First-principles data

| Crystal | Space group | Case | Theory | Remark | Result |
|---|---|---|---|---|---|
| NiCsO2 | Cmcm | spins alternating (010) planes | r²SCAN | - | V/N 21.8 A^3/atom |
| ZnAgLaSr | Pm | - | GGA-PBEsol | - | near-Fermi-level density of states (DOS, window half-width ≈ 0.4 eV) 0.947 states/eV per atom |
| SnHg4SeTe4 | I4/mmm | - | PET-MAD-S 1.6 (machine-learned potential) | - | formation energy per atom -0.14 eV/atom |
| Pb2OSe | P4/nmm | - | BEEF-vdW | doubtful | harmonic average of the effective mass of holes over crystal directions 0.470 mₑ |